Simulation summary

crystal, space group, functional, remark, mean electron effective mass [m_e]
Zn₂GeSiN₄, I4̄, EV93, -, 0.26
Sr₄CdHgAs₄, Cm, AM05, doubtful: the gap is so narrow that the bands may be inverted, 0.06
Rb5KSOTe, P4mm, mBEEF, -, 0.56
Zn4S2SeTe, P-4m2, r2SCAN, -, 0.16